Computed values

Ta2VCo2Cu intermetallic (C2/m) was studied in MACE-MPA-0 (machine-learned potential), where its atomic volume equals 13.6 Å³/atom. Li5HF4 (R-3m) was studied in DFT (PBEsol), where its Debye temperature from elastic wave velocities equals 759.5 K.